First-principles data

When CH₃C(ads) on Ni(111) (lateral cell area: 0.85 nm²) is calculated with r²SCAN+rVV10//rev-vdW-DF2 (remark: not checked against measurements), the average formation energy per adsorbate at a coverage of 1.2 nm⁻², relative to gas-phase CH₄ and H₂ is 1.57 eV, the average formation energy per adsorbate at a coverage of 3.5 nm⁻², relative to gas-phase CH₄ and H₂ is 1.54 eV, the average formation energy per adsorbate at a coverage of 5.9 nm⁻², relative to gas-phase CH₄ and H₂ is 1.53 eV, the average formation energy per adsorbate at a coverage of 7.1 nm⁻², relative to gas-phase CH₄ and H₂ is 1.56 eV, the average formation energy per adsorbate at a coverage of 8.3 nm⁻², relative to gas-phase CH₄ and H₂ is 1.61 eV and the average formation energy per adsorbate at a coverage of 9.4 nm⁻², relative to gas-phase CH₄ and H₂ is 1.76 eV.

When a Zn atom (bonded to 3 O and 1 H; to 4 O without the defect; 1.76 Å from the defect) at interstitial H (charge -1; as H on metal; nearest metals Zn at 1.7 Å, Zn at 1.8 Å, Zn at 2.6 Å, Zn at 3.3 Å and Zn at 3.3 Å) in gallium zinc oxide (amorphous, 1 Ga per 5 Zn) is calculated with HSE06 on r²SCAN geometries (remark: such values missed their lab check; a learned potential made the glass; usually not the lowest form at this charge), the C_Q(⁶⁷Zn) is -23.1 MHz.

We ran r²SCAN on r²SCAN+rVV10 geometries on a Si atom (in ClH2Si; bonded to 2 H and Cl, and to N of the surface) of reacted SiH2Cl2 (split into ClH2Si (on Ga and N) and Cl (on Ga)) on clean GaN(101̄0) (adsorption density 1.01 nm⁻²) (remark: other products may be lower) and found that its ground-state QTAIM charge of Si is 2.74 e, its final-state Bader charge of Si, including the core-hole charge is 2.04 e and its extra electrons in the adsorbate's Bader volumes with the core hole relative to the ground state (overestimate of charge transfer) is 0.45.

We ran RPBE//rev-vdW-DF2 on *MoO(CH₃)Cl₂ + *H → *MoOCl₂ + *CH₄ on Mo(110) (remark: this method puts whole depositions too far uphill; a bond is so stretched that an adsorbate may be little more than its pieces) and found that its reaction energy with each species adsorbed separately is 0.03 eV.

When a complex of a tungsten-on-indium substitution and the indium vacancy in IGZO (No. 10) (Ga/Zn row ordering, q = +1, S = 1/2, one In site coordinated by 6 O (mean 2.19 Å) and another by 6 O (mean 2.19 Å), approximate point group C1) is calculated with HSE, the sum of Ga atomic spin populations is 0.00 electrons, the sum of In atomic spin populations is -0.01 electrons, the sum of O atomic spin populations is 1.00 electrons, the sum of W atomic spin populations is 0.00 electrons and the sum of Zn atomic spin populations is 0.01 electrons.

We ran r²SCAN on O bound to the Ni vacancy in dinickel silicide (No. 62) (lowest-energy Ni site, O coordinated by 2 Si and 2 Ni) (remark: not checked against measurements; includes the vacancy's move to another kind of site) and found that its Eb of interstitial O to the vacancy (no ZPE, Eb > 0 for attraction) is 1.12 eV and its Eb of interstitial O to the vacancy (with ZPE, Eb > 0 for attraction) is 1.12 eV.

When a Si atom (bonded to 2 O at 1.63 Å, 1 S at 2.12 Å and 1 Si at 2.31 Å; bonded to the added S; 0.1 Å into the Si from the interface) at a regular Si-Si bond with added S (charge 0; 1.5 Å into the Si from the interface) in a stack of SiO2 on Si(001) (model 3) is calculated with HSE06 ΔSCF (remark: atoms' shifts narrowly missed their lab check; one small model of the interface; the frozen core made Si's shifts 12% too large in test molecules), the Si 2p CLS vs. the average BE inside defect-free Si is 2.38 eV.

We ran transition-state theory on HSE06-D3(BJ)//r²SCAN+rVV10 on the reaction Mo(cht)(CO)3 → Mo(cht)(CO)2* + CO (Mo(cht)(CO)3 = tricarbonyl(cycloheptatriene)molybdenum) at a full inhibitor layer of aniline (bound by aniline + OH* → C6H6N* + H2O; 4.5 per nm²), less one molecule per cell, on amorphous Al₂O₃ with 7.2×10¹⁴ OH/cm² (surface cell area 1.11 nm², p = 10 Pa) (remark: not checked against measurements; from a constrained structure, not a true saddle; one patch of a glass that a learned potential made; the slab has a lower form; with estimated vibrations) and found that its log10[k(250 °C)/s⁻¹] for the adsorbed precursor state reacting is -34.8.

When the reaction GeF(OH)₂(g) + e⁻ → GeF(OH)⁺(g) + OH⁻(g) + e⁻ is calculated with ωB97M-V//ωB97X-D3(BJ) (remark: not checked against measurements), the thermochemical threshold at 0 K is 10.77 eV.

We ran PBE0-D3(BJ)//ωB97X-D3(BJ) on Cl⁻ production by DEA to gas-phase YFCl₂ with YFCl as the neutral fragment (remark: not checked against measurements) and found that its thermochemical threshold at 0 K is 1.70 eV.

We ran r²SCAN+rVV10 on a free-standing Hf₀.₅Zr₀.₅O₂ slab (parent phase: polar orthorhombic Pca21, orientation: (100), cation layers: 6) (polar axis c, Hf and Zr in alternate planes, 1×2 cell, bare, doped with 1 Ti for Hf per 51 Å² cell, dopants in the second cation layer at the face with the lower vacuum level before doping) (remark: not checked against measurements; the k-mesh can miss a band edge) and found that its ionisation energy (face with the higher vacuum level before doping) is 7.58 eV, its ionisation energy (face with the lower vacuum level before doping) is 7.43 eV, its electron affinity (face with the higher vacuum level before doping) is 4.36 eV, its electron affinity (face with the lower vacuum level before doping) is 4.21 eV and its theoretical bandgap energy (counting any surface states) is 3.22 eV.

When breakdown of Al(CH₂CHCH₂)I already adsorbed on Al/Co-terminated CoAl(110) into AlI* and CH₂CHCH₂* is calculated with rev-vdW-DF2 (remark: this method missed its lab check; an earlier saddle may be higher), the ETS − EIS, with the adsorbed reactant as initial state is 0.29 eV.

When Ba₃Pb₅ intermetallic (No. 63) (at the r2SCAN equilibrium geometry, lattice constants ordered b < a < c) is calculated with r²SCAN + SOC + Boltzmann transport with a constant relaxation time (remark: the same calculation in r2SCAN missed its lab check on Hall coefficients for a constant mean free path), the ordinary low-field Hall coefficient RH for B ∥ a at 295 K (negative for electrons) is 20.8 ×10⁻¹⁰ m³/C, the ordinary RH at 295 K (H ∥ b, low-field limit, negative if electron-like) is 35.1 ×10⁻¹⁰ m³/C, the ordinary Hall coefficient R0 in the low-field limit (T = 295 K, H ∥ c, negative for electrons) is 11.7 ×10⁻¹⁰ m³/C and the direction-averaged ordinary low-field Hall coefficient RH at 295 K (negative for electrons) is 22.5 ×10⁻¹⁰ m³/C.

We ran r²SCAN with semicore states on a Zn atom (bonded to 4 O at 1.91 to 2.10 Å) in indium zinc oxide (amorphous, 1 In per 1 Zn) (defect-free, melt-quenched sample 2) (remark: such values missed their lab check; a learned potential made the glass) and found that its C_Q(⁶⁷Zn) is -22.9 MHz.

We ran HSE06 on r²SCAN geometries on an O atom (bonded to 2 In and 1 Ga; 3.02 Å from the defect) at interstitial H (charge -1; as H on metal; nearest metals In at 1.9 Å, In at 1.9 Å, In at 2.8 Å, In at 3.0 Å and In at 3.3 Å) in indium gallium oxide (amorphous, 2 In per 1 Ga) (remark: such values missed their lab check; a learned potential made the glass; usually not the lowest form at this charge; includes a lasting rearrangement of the glass) and found that its oxygen-17 quadrupolar coupling C_Q is 4.27 MHz.

When the reaction Al(C2H5)2(Cp)* → Al(C2H5)2* + (Cp)* on Al-terminated RuAl(100) is calculated with optB88-vdW//rev-vdW-DF2 (remark: the same calculation in rev-vdW-DF2 missed its lab check), the ETS − EIS, with the adsorbed reactant as initial state is 0.45 eV and the apparent activation energy relative to the gas-phase reactant is -1.41 eV.